First-principles data

compound  symmetry  case  theory  remark  result
nickel monosilicide  Pnma, orthorhombic  substrate-free layer, 1.28 nm thick, parallel to the (100) plane, atomic layers: 20, termination: Si on Ni (both surfaces), as-cut outer layer spacing: 0.87 Å  RPBE on rescaled r2SCAN geometries  this method missed its lab check on elements' work functions  WF 4.74 eV
OH-terminated α-cristobalite SiO2(101) with 4.9 OH nm⁻² as single silanols  -  reaction O-H* + SiH3(NiPr2) → O-SiH2(NiPr2)* + H2 (first ligand exchange), in-plane supercell area of 1.63 nm²  r2SCAN+rVV10  this method missed its lab check on barriers  transition-state energy above the adsorbed reactants 1.56 eV; energy of the transition state with respect to the infinitely separated reactants 0.69 eV; Ea,rev (from adsorbed products) 2.29 eV; overall barrier Eb (biggest climb from any state to a downstream state, up to and including desorption) 1.56 eV
restructured model of amorphous Si3N4 containing NH2 and NH  -  recoil ejection of H from the surface, outermost H coordinated to 1 N of the surface, one run after a 5.724 eV kick straight out along the normal, lateral cell area 1.16 nm², 0 K  r2SCAN molecular dynamics  a learned potential made the glass  restoring force on H at 1.74 fs 5.45 eV/Å; restoring force on H at 4.16 fs 4.35 eV/Å; restoring force on H at 8.98 fs 0.54 eV/Å; restoring force on H at 16.58 fs 0.00 eV/Å; restoring force on H at 24.5 fs 0.01 eV/Å
bare W(110)  -  reaction [C9H15N2]* + Hf(NMe2)4 → NMe2* + [C9H15N2]Hf(NMe2)3* (Hf(NMe2)4 = tetrakis(dimethylamido)hafnium) at a full inhibitor layer of 1,3-diisopropylimidazol-2-ylidene (bound by IiPr → C9H15N2* + ½ H2; 1.3 per nm²), 1.48 nm² cell, gas at 10 Pa  transition-state theory on r2SCAN+rVV10  not checked against measurements; from a constrained structure, not a true saddle; the final products' energy is unknown; with estimated vibrations  common logarithm of the net per-site reaction rate in s⁻¹ at 150 °C, competition from other reactions ignored -29.4; common logarithm of the net per-site reaction rate in s⁻¹ at 250 °C, competition from other reactions ignored -25.1; common logarithm of the net per-site reaction rate in s⁻¹ at 350 °C, competition from other reactions ignored -22.1
2H-MoSe2 (P63/mmc) with Ta on 12.5% of the Mo sites (2.0×10²¹ cm⁻³)  -  bulk layered crystal, periodic array of neutral dopants, at the undoped r2SCAN+rVV10 lattice, no spin-orbit coupling  HSE06 on r2SCAN+rVV10 geometries  this method missed its lab check; the sampled k-points may miss some valleys  optical mass of the pristine host at the same hole density with compensating jellium 0.940 m_e; unscreened plasma energy Ep of the host crystal with the same hole density compensated by jellium instead of dopant ions 1.72 eV
one Mo atom on free-standing monolayer 1H-MoS2 with one S vacancy in the top face, under 2% biaxial tensile strain  -  -  rev-vdW-DF2 on r2SCAN+rVV10 geometries  not checked against measurements; the top is a crossing of two electronic states  out-of-plane diffusion barrier across the sheet from the top side, from the landing site 2.61 eV; energy barrier for penetration through the sheet from below, measured from the landing site 0.32 eV
a-HfO2 with a surface OH coverage of 6.7 per nm²  -  reaction O-H* + HfCl4 → O-HfCl3* + HCl at a full inhibitor layer of trimethoxy(propyl)silane (bound by Si(nPr)(OMe)3 + H* → SiC5H13O2* + CH4O; 2.5 per nm²), less one molecule per cell,, 1.19 nm² slab cell, gas phase at 10 Pa  transition-state theory on r2SCAN+rVV10  not checked against measurements; one patch of a glass that a learned potential made; with estimated vibrations  log10 of the first-order rate constant for desorption of the gaseous product in s⁻¹ at 250 °C 11.0; log10 of the reactive sticking probability at 250 °C 0.0
gas-phase dissociative electron attachment e⁻ + ZnH(OEt) → ZnH⁻ + OEt  -  -  ωB97M-V//ωB97X-D3(BJ)  not checked against measurements; a structure keeps a stray imaginary mode  thermochemical threshold Eth(0 K) 2.83 eV
gas-phase dissociative electron attachment e⁻ + iPr-fmd → (CH3)2CHNCHN⁻ + iPr  -  parent molecule: the neutral radical of the N,N'-diisopropylformamidinato ligand  r2SCAN-D4//ωB97X-D3(BJ)  not checked against measurements  thermochemical threshold Eth(0 K) 1.09 eV
gas-phase dissociative electron attachment e⁻ + GeH2(iBu) → GeH(iBu)⁻ + H  -  -  PBE0-D3(BJ)//ωB97X-D3(BJ)  not checked against measurements  thermochemical threshold Eth(0 K) 1.47 eV
near-interface Si dangling bond with three C back-bonds at SiO2 on both polar faces of 4H-SiC, in model 2  -  d = 0.8 Å into 4H-SiC, interface 1: SiO2/Si-face 4H-SiC(0001)  DFT-HSE06  one site in one model; this method missed its lab check  isotropic 29Si hyperfine parameter at the most spin-polarized atom in charge state 0 -589.7 MHz
bond cleavage in N2H4* to yield NH2NH* and H* on Rh(111) with an acetylacetonate adlayer of 1.9 ligands nm⁻²  -  1.57 nm² cell, acac: acetylacetonate  rev-vdW-DF2  not checked against measurements  ΔrE for separately adsorbed species 0.15 eV